DFT results

formula	space group	functional	result
germanium(II) iodide	P-3m1, #164	r2SCAN+rVV10	χ (monolayer) 3.60 eV; layer thickness z_max − z_min from atomic coordinates 3.50 Å; relaxation strain of the exfoliated layer 0.0 %; bulk interlayer spacing 6.90 Å; shortest distance between atoms in adjacent layers 4.18 Å
Cu2OsCl6	R-3, #148	r2SCAN+rVV10	χ (monolayer) 5.63 eV; layer thickness z_max − z_min from atomic coordinates 2.78 Å; bulk interlayer spacing 5.69 Å; shortest distance between atoms in adjacent layers 3.52 Å